LaMg₂Y in Fm-3m; r²SCAN; Fermi-level density of states 1.16 per eV per atom
Ag2ScF5 in Pnma; r²SCAN; cell volume per atom 13.0 Å³ per atom
Sn₃TaTi₁₂ in Pmmm; r²SCAN; average volume of titanium atoms by Bader partitioning 14.3 Å3; average volume of tantalum atoms by Bader partitioning 29.5 Å3; average volume of tin atoms by Bader partitioning 28.9 Å3
As₂La₄SnTe in P2/m; r2SCAN+rVV10; imaginary part of the interband dielectric function at 0.5 eV 26; imaginary part of the interband dielectric function at 0.75 eV 20; imaginary part of the interband dielectric function at 1 eV 13; imaginary part of the interband dielectric function at 1.25 eV 10; imaginary part of the interband dielectric function at 1.5 eV 8.6; imaginary part of the interband dielectric function at 2 eV 7.9
C₁₃H₁₅ClN₂O₆ in P2₁; r2SCAN+rVV10; DOS effective mass m_d* of the conduction band 4.2 m_0; N_c at room temperature 2.2e+20 cm⁻³; energy offset of the second conduction band from the first 0.11 eV; valence-band density-of-states effective mass 16 m_0; valence-band effective DOS at room temperature 1.6e+21 cm⁻³; energy separation ΔE to the next valence band 0.00 eV
Pd₃ScTi₂ in Cmmm; r²SCAN; free-carrier plasma frequency 3.90 eV; √⟨v_F²⟩ 3.47 ×10⁵ m/s; resistivity–mean free path product (ρλ) 12.4 ×10⁻¹⁶ Ω m²; lowest free-carrier plasma energy 3.60 eV; largest principal plasma frequency 4.24 eV; resistivity scaling figure of merit ρλ for the best axis 10.8 ×10⁻¹⁶ Ω m²
Ag₃BaCd₂ in P6/mmm; r²SCAN; ΔH_f -0.22 eV per atom
CuInSr in C2/m; r²SCAN; imaginary part of the interband dielectric function at 3 eV 5.6; imaginary part of the interband dielectric function at 5 eV 3.8
B₂Fe₃Zr in P6/mmm; r²SCAN; log-log slope of magnetic moment versus volume 2.92; K 182 GPa
Nb2InC in R-3m; r²SCAN; ratio of absorption cross-section to particle volume for a small sphere suspended in water at wavelengths of 400 to 700 nm 11 μm²/μm³; ratio of absorption cross-section to particle volume for a small sphere suspended in water at wavelengths of 700 to 1350 nm 6.7 μm²/μm³
As₂RhSr₂ in C2/m; r2SCAN+rVV10; average volume of strontium atoms by Bader partitioning 19.7 Å3; average volume of rhodium atoms by Bader partitioning 22.4 Å3; average volume of arsenic atoms by Bader partitioning 30.6 Å3
BiICl2 in C2/m; r2SCAN+rVV10; calculated lowest direct bandgap including spin-orbit interaction 1.96 eV
BiAl(PO4)2 in C2/m; r²SCAN; incompressibility 109 GPa
AlCuGa₂Ir₂Zr₃ in Amm2; r²SCAN; ΔH_f -0.81 eV per atom
FeMn₃Mo₂ in P6₃/mmc; r²SCAN (remark: metallic, and in good metals electrons carry most of the heat); Pugh's ratio B/G 1.49; longitudinal speed of sound 5.86 km s⁻¹; transverse acoustic velocity 3.49 km s⁻¹; Debye velocity 3.86 km s⁻¹; Debye temp. 490 K; κ_L,min 1.3 W/(m K)
F₈Fr₃Te in I-42m; r²SCAN; maximum sphere-projected spin moment 0.17 μB